Simulation summary

Compound & Symmetry & Method & Phonon free energy Fph(50 K) [meV/atom] & Phonon free energy Fph(100 K) [meV/atom] & Phonon free energy Fph(200 K) [meV/atom] & Phonon free energy Fph(298 K) [meV/atom] & Phonon free energy Fph(600 K) [meV/atom] & Phonon free energy Fph(1000 K) [meV/atom] \\
\hline
PuF₅ & I4/m, tetragonal & r2SCAN+rVV10 & 46 & 42 & 24 & -3 & -125 & -344 \\
KMnF₃ & I4/mcm, tetragonal & r2SCAN+U & 37 & 34 & 16 & -11 & -137 & -362 \\
K₄Mo₂O₆S₂·3H₂O & C2/c, monoclinic & r²SCAN & 120 & 117 & 103 & 82 & -16 & -194 \\
TaO₂I & Cmcm, orthorhombic & r2SCAN+rVV10 & 54 & 51 & 36 & 12 & -99 & -303 \\
PbZrO₃ & Cm, monoclinic & r²SCAN & 50 & 47 & 31 & 7 & -107 & -315 \\
Ni₅Ge₃ & C2/c, monoclinic & r²SCAN & 33 & 30 & 12 & -16 & -145 & -374 \\
CuScS2 & C2/m & r²SCAN & 39 & 36 & 21 & -4 & -123 & -339 \\
Ca₂TiSn₂O₈ & C2/m, monoclinic & r²SCAN & 65 & 64 & 56 & 40 & -44 & -211 \\